Simulation summary

ωB97M-V/SMD//B3LYP-D4 predicts that the fifth intermediate in the aqueous cleavage of the Ge-O bond of Ge(OH)3-OGe(OH)3 (a cluster model of GeO2) by oxalic acid (3 further explicit waters, etchant at 1 mol/L, associative path; at this point: adduct) has a bond order (Wiberg) of the Ge–O linkage to the departing fragment of 0.33, an intrinsic atomic orbital partial charge on the central germanium atom of 1.70 e and an IAO charge on the leaving O of -0.79 e. HSE06+D3(BJ) gives an O vacancy with added 2 F near the interface of amorphous SiO2 on monolayer MoS2 (1.8 Å into the amorphous SiO2 from interface 1) (remark: one site in one model; not checked against measurements) a binding energy (positive if bound) relative to 2 separate atoms of interstitial F 6.9 Å into the amorphous SiO2 (Fermi level at mid-gap of monolayer MoS2) of 6.91 eV and a binding energy (positive if bound) relative to 2 separate atoms of interstitial F 6.9 Å into the amorphous SiO2 (Fermi level at the CBM of monolayer MoS2) of 4.79 eV. PBEsol ΔSCF on r²SCAN+rVV10 geometries gives a surface Zn atom (bonded to 3 O, and to F of the adsorbate; 0.1 Å above the adsorbate-free surface's top heavy atom; one of 2 alike) beside the adsorbed product of the step WF6 → WF5* + F* on ZnO(10-10) (wurtzite, clean surface) (adsorbed at a surface density of 0.75 × 10¹⁴ per cm²) (remark: its lab check passed, but had no case like this; its calibration, in a metal, may not carry over; the product may have lower forms) a Zn 2p3/2 core ionization energy (relative to the vacuum level of the surface with no adsorbate, calibrated using one experimental peak) of 1026.74 eV. HSE06 on r²SCAN geometries gives Ge substituting for In at an undissociated screw dislocation in cubic indium phosphide (InP) in F-43m (Burgers vector 1/2⟨110⟩, line along ⟨110⟩, core structure: glide set, reconstructed with a double period, one defect per 16.7 Å of line) (remark: the same calculation in r2SCAN missed its lab check in Si) a defect–dislocation binding energy for q = +1, positive for attraction of 0.31 eV. RPBE//rev-vdW-DF2 gives the reaction NiCl2(g) + H2O(g) → Ni(s) + 1/2 O2(g) + 2 HCl(g) (remark: this method missed its lab check, putting depositions too far uphill) a reaction energy from total electronic energies of 1.40 eV, a reaction free energy ΔG(T = 200 °C, pi = 1 bar for each gas) of 1.10 eV, a reaction free energy ΔG(T = 300 °C, pi = 1 bar for each gas) of 1.08 eV and a reaction free energy ΔG(T = 400 °C, pi = 1 bar for each gas) of 1.05 eV. PBEsol + harmonic transition-state theory on rescaled r²SCAN geometries and vibrations gives F_{i} diffusion in hexagonal Ti2AlN in P63/mmc (fast-diffusion direction, parallel to the (001) plane) (remark: not checked against measurements; one saddle of the network is mostly a move of host atoms, with an assumed prefactor) a log10 diffusivity (m²/s, T = 100 °C) of -21.3, a log10 diffusivity (m²/s, T = 400 °C) of -14.6, a log10 diffusivity (m²/s, T = 800 °C) of -11.4, an activation energy for diffusion from the Arrhenius slope at 400 °C of 1.13 eV and a common logarithm of the diffusion frequency factor D₀ in m²/s at 400 °C of -6.1. optB88-vdW//rev-vdW-DF2 predicts that the reaction AlH3I* + ZrI3* → ZrHI3* + AlH2I* on Al-terminated D023-ZrAl3(110) (remark: the same calculation in rev-vdW-DF2 missed its lab check) has a reaction barrier referenced to the separately adsorbed reactants of 0.20 eV. RPBE on rescaled rev-vdW-DF2 geometries predicts that inward diffusion of C on N-terminated ε-TaN (10-11) (1.2 C atoms per nm², from the lowest-energy adsorption site to the lowest-energy subsurface site at depth ≤ 2.15 Å) (remark: not checked against measurements) has a ZPE-uncorrected overall barrier of 1.65 eV. hybrid DFT (HSE06) predicts that Ga-site Mg adjacent to Ga-site Mg in monoclinic gallium oxide (charge +1, spin 3/2, on the Ga site with 6 O at a mean 2.00 Å and the Ga site with 6 O at a mean 2.00 Å, about C1 symmetry, nucleus: Ga with 4 O at 1.81 to 1.91 Å, 3.63 Å from the atom with the most spin) (remark: the isotropic part lacks core polarization) has a principal value of A(⁶⁹Ga) closest to zero of -25.4 MHz, an intermediate-magnitude principal value of the ⁶⁹Ga hyperfine tensor of -27.1 MHz and a ⁶⁹Ga A-tensor eigenvalue of largest magnitude of -28.2 MHz. HSE06 ΔSCF on r²SCAN geometries predicts that C-site F adjacent to Si-site Mg in 4H-silicon carbide (4H polytype, charge +1, on the Si site with 4 C at 1.88 to 1.89 Å and the C site with 4 Si at 1.88 to 1.90 Å, atom: C with 3 Si at 1.81 to 1.83 Å and 1 Mg at 2.05 Å, 2.1 Å from the defect) (remark: such values missed their lab check) has a C 1s core-level shift relative to the same site in the perfect crystal of -0.93 eV and a C 1s core-level binding energy shift relative to the average over C sites in the perfect crystal of -0.96 eV. r²SCAN+rVV10 predicts that the band of the rock of CH3 bonded to N (mixed with the antisymmetric N-C stretch of CH3 bonded to N; the lower in wavenumber of 2 such; 10 modes per cell) at the reacting site after the step Al-O-H* + Hf(NMe2)4 → Al-O-Hf(NMe2)3* + HNMe2 (earlier: AlMe3 monomer binds at O-H and loses Me as CH4, then H2O replaces the grafted group's Me with OH, releasing CH4 (twice)) on α-cristobalite SiO2(101) with 4.9 single silanols per nm² (1.6 nm² cell) (remark: such values missed their lab check in r2SCAN+rVV10; the product may have lower forms) has a harmonic frequency ω of the band's lowest-frequency mode of 1064 1/cm and a maximum harmonic wavenumber among the band's modes of 1151 1/cm. harmonic transition-state theory on r²SCAN+rVV10//rev-vdW-DF2 predicts that SiH3N(CH3)2* → SiH2N(CH3)2* + H* on Ni/Si-terminated NiSi(111) with 1.9 Me-amd per nm² (1.54 nm² cell, Me-amd: N,N'-dimethylacetamidinate) (remark: the same calculation in rev-vdW-DF2 missed its lab check on clean surfaces' barriers; the layer rearranges into a higher form than its reference, and a lower one may exist; an adsorbed state may be short-lived; the search may have missed a lower arrangement of the layer; may be too fast, as any rise to the separated fragments isn't counted) has a log10 of the forward rate constant in s⁻¹ at 200 °C of 9.6, a log10 of the forward rate constant in s⁻¹ at 300 °C of 10.2 and a log10 of the forward rate constant in s⁻¹ at 400 °C of 10.7. rev-vdW-DF2//r²SCAN+rVV10 gives Cl-covered Rh(100) at a coverage of 0.9 Cl atoms/nm², starting from the clean surface (surface area of 1.15 nm² per cell) (remark: r2SCAN+rVV10 missed its lab check on level shifts) a work function Φ of 5.31 eV and a modification-induced work function change, ΔΦ of -0.07 eV. HISS predicts that Ge on La's site in hexagonal La2O3 in P-3m1 (net spin 0 μB at charge +1 and 1 μB at charge 0) (remark: one charge is never the lowest (negative U); from an extrapolated curve; such values missed their lab check) has a Franck–Condon energy EFC in final charge state 0, from the ground-state geometry of initial charge state +1 of 2.02 eV and a SHR in charge state 0, from the geometry of charge state +1 of 58. r²SCAN-D4/SMD//B3LYP-D4 gives the reaction of F⁻ in water that breaks the Si-O bond of Si(C2H5)(CH3)2-OSiH3 (cluster model of a silylated oxide or low-k film) (3 additional explicit water molecules, 1 M etchant, associative mechanism) (remark: this method missed its lab check) a Gibbs free energy barrier at 25 °C (largest rise from the reactants or any preceding minimum) of 91.1 kJ mol⁻¹ and a log10 of the per-bond transition state theory rate in s⁻¹ at 25 °C in 1 M etchant of -3.2. hybrid DFT (HSE06) predicts that an added O atom (bonded to 4 Hf at 2.13 to 2.39 Å; 1.7 Å into the amorphous HfO2 from the interface) at interstitial O (charge +2; 1.8 Å into the amorphous HfO2 from the interface) in a stack of amorphous HfO2 on amorphous SiO2 (remark: one small model of the interface; includes a wider rearrangement of the stack; atoms move off their sites) has an O IAO charge (ground state) of -0.85 e. r²SCAN ΔSCF on r²SCAN+rVV10 geometries predicts that a surface Pd atom (bonded to 9 Pd, and to O of the adsorbate; 0.1 Å above the adsorbate-free surface's top heavy atom; one of 3 alike) beside adsorbed atomic O on bare Pd(111) (coverage 0.95 per nm²) has a Pd 3d5/2 binding energy (referenced to the Fermi level, calibrated to one measured line) of 335.54 eV, a Pd 3d5/2 CLS relative to the substrate component of 0.46 eV, an initial-state Pd 3d5/2 chemical shift referenced to the substrate signal of 0.37 eV and a relaxation contribution to the Pd 3d5/2 chemical shift with respect to the substrate peak of 0.09 eV. hybrid DFT (HSE06) predicts that B on a lattice site adjacent to S on a lattice site in germanium-I (most stable configuration of each charge state) has a shift of the defect formation energy on -1.5% hydrostatic volume change, q = +1, Fermi level pinned at the valence band maximum of -99 meV, a shift of the defect formation energy on +1.5% hydrostatic volume change, q = +1, Fermi level pinned at the valence band maximum of 91 meV, a strain-induced change in formation energy of the defect in charge state +1 with the Fermi level at the valence band maximum, most favourable orientation, (001) biaxial strain of -2% of -95 meV, a strain-induced change in formation energy of the defect in charge state +1 with the Fermi level at the valence band maximum, most favourable orientation, (001) biaxial strain of +2% of 315 meV, a formation energy at -1% strain under [110] uniaxial stress relative to the unstrained crystal, charge state +1, energetically most favourable orientation, Fermi level at the valence band maximum of -14 meV and a formation energy at +1% strain under [110] uniaxial stress relative to the unstrained crystal, charge state +1, energetically most favourable orientation, Fermi level at the valence band maximum of 38 meV. DFT (r2SCAN) gives an O atom (bonded to 1 In and 3 Zn; 3.18 Å from the defect) at interstitial H (charge +1; as a hydroxyl; nearest metals Zn at 2.3 Å, Zn at 2.4 Å, Zn at 2.5 Å, Ga at 2.6 Å and In at 2.9 Å) in melt-quenched amorphous InGaZnO4 (quench rate 3 K/ps) (remark: not checked against measurements; a learned potential made the glass; includes a lasting rearrangement of the glass; without the cell's charged background, about 0.2 eV higher per unit of positive charge; with the core hole its sign may differ) an O 1s binding energy shift without final-state effects, relative to the O average in the defect-free film of -0.19 eV and an O 1s binding energy shift without final-state effects, relative to the same atom in the absence of the defect of 0.10 eV. one-shot HSE06 on r²SCAN+rVV10 orbitals and geometries predicts that a vacuum-separated Hf0.5Zr0.5O2 (001) slab containing 6 cation layers and constructed from the monoclinic structure (space group P21/c) (layer-ordered Hf/Zr, (2×1) surface cell, no adsorbates, 1 Ba on Hf sites with 1 O vacancy per 53 Å² cell, dopants in the first cation layer on the face with the lower pre-doping vacuum level) (remark: the same calculation in r2SCAN+rVV10 missed its lab check; includes a lasting rearrangement of the host) has a ΔE(Ba, middle → segregated site), negative if favorable of -3.353 eV per Ba. harmonic transition-state theory on r²SCAN+rVV10//rev-vdW-DF2 predicts that the reaction SiI3OCH3* → SiI2OCH3* + I* on Si-terminated ZrSi2(021) (axes c < a < b) (remark: the same calculation in rev-vdW-DF2 missed its lab check on barriers) has a log10 of the forward rate constant in s⁻¹ at 200 °C of 11.3, a log10 of the forward rate constant in s⁻¹ at 300 °C of 11.6, a log10 of the forward rate constant in s⁻¹ at 400 °C of 11.7, a log10(k_rev/s⁻¹) at 300 °C, per site at unit coverages of -7.6 and a log10 of the reaction probability per gas-surface collision at 300 °C of -0.2. harmonic transition-state theory on RPBE//rev-vdW-DF2 predicts that the splitting of adsorbed SiI2 into adsorbed SiI and one iodine adatom on Si-terminated NbSi2(10-12) with silicon predeposited at an areal density of 15.6 atoms/nm² (in-plane cell area 1.53 nm²) (remark: the layer has a lower arrangement that the search missed; the surface itself rearranges; the layer is metastable) has a log10 of the reaction probability per gas-surface collision at 300 °C of 0.0. LAK on r²SCAN geometries predicts that an O atom (bonded to 3 Ga; 2.87 Å from the defect) at an O vacancy holding one H (charge +1; as H on metal; the missing O was bonded to 3 Ga; nearest metals Ga at 1.8 Å, Ga at 1.9 Å, Ga at 2.8 Å, Ga at 3.5 Å and Ga at 3.7 Å) in amorphous Ga-Zn oxide (Ga:Zn = 2:1) (remark: such values missed their lab check; a learned potential made the glass; includes a lasting rearrangement of the glass) has a nuclear quadrupole coupling constant C_Q of ¹⁷O of 6.28 MHz. DFT (LDA) gives rock-salt MgO with 1 Hf for Mg and 1 Mg vacancy in 16 formula units (lowest arrangement found, stress-free, space group I4/mmm, pseudocubic axes a ≤ b ≤ c) (remark: the same calculation in PBEsol on the r2SCAN+rVV10 structure missed its lab check) an ε∞ along a of 3.26, an optical dielectric constant along the b axis of 3.26 and a high-frequency dielectric constant along c of 3.26. r²SCAN+rVV10 predicts that the reaction Zr* + F* + CF3COOH(g) → Zr(CF3COO)* + HF(g) at the added Zr atom (originally bonded to 6 F) on β-ZrF4(100) plus one ZrF4 formula unit (surface area of 1.54 nm² per cell) (remark: not checked against measurements) has a ΔE_rxn for the ligand-uptake step of -0.44 eV. binary-encounter-Bethe (BEB) theory on G0W0 levels//ωB97X-D3(BJ) gives gaseous SiF(OEt) (name: ethoxofluorosilicon) (remark: not checked against measurements) a total electron-impact ionization cross section Q_ion(12 eV) of 0.284 Å², a total electron-impact ionization cross section Q_ion(15 eV) of 1.19 Å², a total electron-impact ionization cross section Q_ion(20 eV) of 3.46 Å², a total electron-impact ionization cross section Q_ion(30 eV) of 7.09 Å², a total electron-impact ionization cross section Q_ion(50 eV) of 10.3 Å² and a total electron-impact ionization cross section Q_ion(70 eV) of 11.2 Å². DFT (r2SCAN) gives an O atom (bonded to 3 In and 1 Ga; to 4 In without the defect; 2.54 Å from the defect) at interstitial H (charge -1; as H on metal; nearest metals In at 1.8 Å, In at 1.9 Å, Ga at 2.8 Å, In at 3.1 Å and In at 3.4 Å) in In-Ga-O in the amorphous phase (In:Ga at. ratio 3:1) (remark: not checked against measurements; a learned potential made the glass; usually not the lowest form at this charge; without the cell's charged background, about 0.2 eV higher per unit of positive charge; with the core hole its sign may differ) an O 1s binding energy shift without final-state effects, relative to the O average in the defect-free film of -0.17 eV and an O 1s binding energy shift without final-state effects, relative to the same atom in the absence of the defect of -0.55 eV. DFT (r2SCAN) predicts that B on Ga's site next to Be on Ga's site in wurtzite GaN in P63mc (charge 0, Cs symmetry, local vibrational mode: the highest of 11, shared by the defect's Be and B) has a ¹¹B→¹⁰B isotope shift of the harmonic frequency for the defect's B atom of 17.5 1/cm and a Δω_harm (¹⁴N → ¹⁵N at an N site 1.69 Å from the defect Be) of -2.7 1/cm. ωB97X-D3(BJ) gives the exchange reaction WH3F3(g) + SiH4(g) → WH4F2(g) + SiH3F(g) a r(W–F) of the reacting bond in the first reactant of 1.82 Å, a Mayer bond order (MBO) of the reactive W–F bond in the first reactant of 1.13, a Hirshfeld charge of W in the first reactant of 0.69 e, a R_Si–H (reacting bond in reactant 2) of 1.48 Å, a Si-H Mayer BO (reacting bond, reactant 2) of 0.96 and a Hirshfeld charge at the Si center of the second reactant of 0.29 e. hybrid DFT (HSE06) gives near-interface O vacancy in Al2SiO5/GaN(0001) (3.0 Å into amorphous Al2SiO5 from interface 1 (Ga face, (0001), of GaN against Al2SiO5), site bonded to 1 Al + 1 Si) (remark: one site in one model) a net spin magnetic moment in charge state 0 of 0.00 μB and a shortest Si-Al distance across the vacancy in charge state 0 of 2.67 Å. PBE0-D3(BJ)//ωB97X-D3(BJ) gives the gas-phase protolysis Pt(CH3)(NH2)(cod) + NH3 → Pt(NH2)2(cod) + CH4 (cod: 1,5-cyclooctadiene) (remark: the same calculation in ωB97M-V missed its lab check on transition metals' reaction enthalpies) a heat of reaction ΔH at 298 K of -1.5 kJ mol⁻¹. HISS gives Ga on a lattice site adjacent to Ga on a lattice site in c-silicon (net spin moment: 0 μB for charge 0, 1 μB for charge -1) (remark: such values missed their lab check) a Franck–Condon energy EFC in final charge state 0, from the ground-state geometry of initial charge state -1 of 0.32 eV, a SHR in charge state 0, from the geometry of charge state -1 of 19, a ħω_eff, charge state q = 0, along the 0/-1 configuration coordinate of 17 meV, a Franck–Condon energy EFC in final charge state -1, from the ground-state geometry of initial charge state 0 of 0.41 eV, a SHR in charge state -1, from the geometry of charge state 0 of 18 and a ħω_eff, charge state q = -1, along the 0/-1 configuration coordinate of 23 meV.